When bis(ethylbenzene)molybdenum adsorbed on a full inhibitor layer of acetic acid (bound by AcOH + NH2* → C2H3O2* + NH3; 4.3 per nm²), less one molecule per cell, on amorphous Si3N4 with 4.3 NH2 and 4.3 NH per nm² (1.16 nm² cell) is calculated with optB88-vdW//r²SCAN+rVV10 (remark: not checked against measurements; one patch of a glass that a learned potential made; the slab has a lower form), the E$_{ads}$ of the molecule (negative = bound) is -1.34 eV.
We ran ωB97M-V/C-PCM//B3LYP-D4 with no outer waters on [Ga(C$_2$H$_3$N$_3$)(H$_2$O)$_5$]^3+ + C$_2$H$_3$N$_3$ <=> [Ga(C$_2$H$_3$N$_3$)$_2$(H$_2$O)$_4$]^3+ + H$_2$O (aqueous) (ligand, in any protonation state: 1,2,4-triazole) (remark: the same calculation in ωB97M-V/SMD missed its lab check) and found that its log10 of the stability constant at 25 °C is 7.3.
When HCl-dosed-and-adsorbed Si(100)(2×1)-H (one H atop each dimer atom, 0.8 HCl taken up per nm²) (1.18 nm² surface cell) is calculated with r²SCAN+rVV10 (remark: a rebuilt layer, which a real surface needn't reach; from a provisional projection), the ⟨ICOHP⟩ of Cl–Si bonds, added Cl bound to 1 Si is -6.89 eV and the mean BO(Cl–Si) by ICOBI, added Cl bonded to 1 Si is 0.87.
When an O atom (bonded to 2 In and 2 Zn; 3.85 Å from the defect) at an O vacancy holding one H (charge -1; as H on metal; the missing O was bonded to 1 In and 2 Zn; nearest metals Zn at 1.8 Å, Zn at 2.0 Å, In at 2.2 Å, In at 3.2 Å and Zn at 3.3 Å) in amorphous In-Zn oxide (In:Zn = 1:2) is calculated with r²SCAN (remark: such values missed their lab check; a learned potential made the glass; it may ionize in a larger cell; metals trap two of the electrons, and in HSE06 such forms are almost never as stable as charge +1), the C_Q(¹⁷O) is -2.89 MHz and the asymmetry parameter of the nuclear quadrupole interaction is 0.82.
When one triplet O2 molecule in a-SiCN:H with 21 at.% H (modeled as Si$_{46}$N$_{32}$C$_{26}$H$_{28}$) (site of lowest insertion energy in one supercell, nearest atom of the unperturbed glass 2.18 Å from its center, tightest contact O–H 2.04 Å) is calculated with PBE0-D3(BJ) on r²SCAN+rVV10 geometries (remark: not checked against measurements; the glass is a bond-switching model; the search can miss sites where the gas takes an electron or reacts; for the intact gas, which may also react with the glass; the gas is partly an ion, which semilocal DFT favours; some of the gas's spin passes to the glass; another electronic state may be lower), the gas insertion energy E$_{ins}$ (w.r.t. the free gas, negative for binding) is -0.04 eV.
We ran binary-encounter-Bethe (BEB) theory on Hartree-Fock orbitals with an ωB97M-V threshold on gaseous BOCl2 (name: dichlorooxoboron) (remark: not checked against measurements; its ionization threshold is unsure) and found that its total cross section for ionization by electron impact at 200 eV is 6.59 Å², its total cross section for ionization by electron impact at 500 eV is 3.91 Å² and its total cross section for ionization by electron impact at 1000 eV is 2.38 Å².
When vacancy-mediated Au diffusion in Al$_2$Cu in I4/mcm (substitutional on the Al site, paired with V_Al) is calculated with PBEsol on r²SCAN geometries (remark: not checked against measurements), the E$_b$(solute–vacancy), with E$_b$ > 0 for attraction is 0.18 eV.
We ran r²SCAN on an O atom (bonded to 1 In, 1 Ga and 1 Zn; 3.80 Å from the defect) at an O vacancy (charge +2; the missing O was bonded to 1 In, 2 Ga and 1 Zn; nearest metals Ga at 2.3 Å, In at 2.4 Å, Ga at 2.5 Å, Ga at 2.8 Å and Zn at 2.9 Å) in a-InGaZnO$_4$ (remark: such values missed their lab check; a learned potential made the glass; the sign means little, as η is near 1) and found that its C_Q(¹⁷O) is 4.46 MHz and its asymmetry parameter of the nuclear quadrupole interaction is 0.97.
We ran RPBE on interstitial N at the coincidence interface of Si-terminated CoSi2(111) with Ru(0001) (one solute atom per 0.86 nm², matched at 7:13 surface cells, rotated by 5.2°, Ru strained by 2% and 2%) (remark: the same calculation in r2SCAN missed its lab check; an idealized interface, with no sites tried inside the Ru; the conductor would break within itself first) and found that its Rice-Wang change in cleavage work per impurity atom (negative when embrittling), impurity left on the Ru side of the cleaved interface is -2.07 eV.
We ran r²SCAN+rVV10 on (ethylcyclopentadienyl)(pyrrolyl)ruthenium adsorbed on AlN(0001), with NH2 on three in four of the top Al atoms and NH3 on the rest (1.00 nm² cell) (remark: the polar slab has an unscreened field) and found that its shortest distance from the molecule's N to the surface's H is 2.22 Å and its Bader charge of the adsorbate is 0.01 e.
When the second intermediate in the aqueous cleavage of the Si-H bond of Si(OSiH3)2(SiH3)-H (a cluster model of silicon's native oxide) by HF2⁻ (3 further explicit waters, etchant at 1 mol/L, associative path; at this point: adduct) is calculated with ωB97M-V/SMD//B3LYP-D4, the Wiberg bond index (WBI) for the Si-H bond to the departing group is 0.85, the intrinsic atomic orbital partial charge on the central silicon atom is 1.25 e, the IAO charge on the leaving H is -0.21 e and the Wiberg bond order of the new Si–F bond is 0.38.
We ran rev-vdW-DF2 on the decomposition of adsorbed CNH$_2$ to adsorbed CNH and adsorbed H on the silicon-terminated (10$\bar{1}$1) face of hexagonal MoSi$_2$ (remark: this method missed its lab check; the barrier may be too low, as DFT didn't follow the whole path) and found that its energy barrier for the surface reaction from the adsorbed initial state is 1.12 eV.
We ran r²SCAN+rVV10 on the reaction [C5H7O2]* + WF6 → F* + [C5H7O2]WF5* at a full inhibitor layer of acetylacetone (enol) (bound by Hacac → C5H7O2* + ½ H2; 3.4 per nm²), less one molecule per cell, on clean (100)-oriented TiN surface (1.78 nm² supercell) (remark: not checked against measurements; from a constrained structure, not a true saddle; its electronic state is in doubt; the adsorbed precursor is ionized, so this holds only at about one per cell) and found that its reaction barrier from the adsorbed state is 0.43 eV.
When the etch step *WOCl + *Cl → WOCl2(g) (the W is an adatom, and takes Cl from the terrace) on W(110) with 0.9×10¹⁴ Cl/cm² on its terrace (1.13 nm² surface cell) is calculated with RPBE//r²SCAN+rVV10 (remark: not checked against measurements; the open-shell product is less sure), the reaction energy including product desorption is 4.42 eV, the E$_{des}$(product) is 3.70 eV and the energy to desorb the gaseous product from its lowest-energy adsorbed form found is 3.71 eV.
When a •N≡Ga3 center near the interface of Al$_2$O$_3$ on GaN(0001) (1.1 Å into the GaN from interface 2, the N face, (000-1), of GaN against Al2O3, total charge 0, reaction: N-H + H′2 → N-H′ + HH′) is calculated with HISS (remark: one path at one site in one model; not checked against measurements), the initial state (IS) energy with the noninteracting neutral passivated defect and H$_2$ gas molecule as the reference is 0.90 eV, the transition state (TS) energy with the non-interacting neutral passivated defect and H$_2$ gas molecule as the reference is 2.92 eV and the relative energy of the final state (zero = neutral passivated site alone + H$_2$ gas) is 0.90 eV.
We ran r²SCAN on an In atom (bonded to 5 O; to 6 O without the defect; 2.19 Å from the defect) at an O vacancy (charge 0; the missing O was bonded to 4 In; nearest metals In at 1.6 Å, In at 2.0 Å, In at 2.2 Å, In at 2.6 Å and Ga at 3.7 Å) in amorphous In-Ga-Zn oxide (In:Ga:Zn = 4:1:1) (remark: not checked against measurements; a learned potential made the glass; it may ionize in a larger cell; with the core hole its sign may differ) and found that its initial-state chemical shift of the In 1s binding energy from its mean in the defect-free film is 0.37 eV and its initial-state In 1s core-level shift (CLS) from the same atom's binding energy in the pristine structure is 0.53 eV.
We ran PBEsol ΔSCF on r²SCAN+rVV10 geometries on a C atom (bonded to 3 H and C; one of 2 alike) of intact adsorbed iPrOH on adsorbate-free Mo (110) facet (0.89 nm⁻² coverage) (remark: the hole is probably overscreened in this small cell) and found that its C 1s core-level binding energy (CLBE, Fermi-level reference, aligned to one measured peak) is 285.44 eV.
When an O atom (bonded to 1 In and 2 Ga; 2.90 Å from the defect) at interstitial H (charge +1; as a hydroxyl; nearest metals Ga at 2.4 Å, Zn at 2.6 Å, In at 2.7 Å, Ga at 2.8 Å and In at 2.9 Å) in amorphous oxide with a metal composition of In:Ga:Zn = 2:2:1 is calculated with r²SCAN (remark: not checked against measurements; a learned potential made the glass; without the cell's charged background, about 0.2 eV higher per unit of positive charge; with the core hole its sign may differ), the initial-state chemical shift of the O 1s binding energy from its mean in the defect-free film is 0.47 eV and the initial-state O 1s core-level shift (CLS) from the same atom's binding energy in the pristine structure is 0.14 eV.
We ran optB88-vdW//r²SCAN+rVV10 on HfCl4 adsorbed on a full inhibitor layer of CF3COOH (bound by CF3COOH + OH* → C2O2F3* + H2O; 4.2 per nm²), less one molecule per cell, on a-HfO$_2$ with an OH site density of 6.7 sites/nm² (1.19 nm² supercell) (remark: not checked against measurements; one patch of a glass that a learned potential made) and found that its E$_{ads}$ of the molecule (negative = bound) is -0.82 eV.
When EtSH adsorbed on hydroxylated α-Al2O3(0001), with 15.3 bridging OH per nm² (molecularly adsorbed at 0.73 per nm²) is calculated with RPA@PBEsol//r²SCAN+rVV10 (remark: not checked against measurements), the ΔE$_{ads}$ (negative means binding) is -0.35 eV.
When the reaction Ru(dmpd)2 → C14H21Ru* + H* (by C-H scission; Ru(dmpd)2 = bis(2,4-dimethylpentadienyl)ruthenium) at a full inhibitor layer of bis(dimethylamino)dimethylsilane (bound by SiMe2(NMe2)2 → SiC6H17N2* + ½ H2; 1.9 per nm²) on bare (0001) face of ruthenium (1.57 nm² supercell) is calculated with r²SCAN+rVV10 (remark: the inhibitors move aside, over an unknown barrier), the d(C–H) of the reacting pair at the TS is 1.87 Å, the d(H–Ru) of the reacting pair at the TS is 2.46 Å and the d(C–Ru) of the reacting pair at the TS is 3.34 Å.
When an N vacancy near the interface of Si3N4 on Si(001) (0.2 Å into the amorphous Si3N4 from interface 2, at a site bonded to 3 Si, Fermi level at the VBM of Si, against N2 molecules) is calculated with r²SCAN (remark: one site in one model; a nearby site is lower; a lower state of another sort isn't counted; not checked against measurements), the E$_{form}$(q = +1) is 2.53 eV.
We ran ωB97M-V/SMD//B3LYP-D4 on the transition state in the aqueous cleavage of the Ta-N bond of TaO(OH)2-NHTaO(OH)2 (a cluster model of the oxidised surface of a nitride of Ta) by water (3 further explicit waters, in pure water, hydrolysis; at this point: Ta-N breaks) and found that its Wiberg bond index (WBI) for the Ta-N bond to the departing group is 0.04, its intrinsic atomic orbital partial charge on the central tantalum atom is 1.94 e and its IAO charge on the leaving N is -0.93 e.
We ran HSE06 on an Ag atom occupying a Zn lattice site (AgZn) in ZnO (total magnetic moment 2 μB for q = +1 and 1 μB for q = 0) and found that its ΔQ (+1/0) is 2.08 amu^½ Å and its maximum displacement of any atom between the q = +1 and q = 0 geometries is 0.14 Å.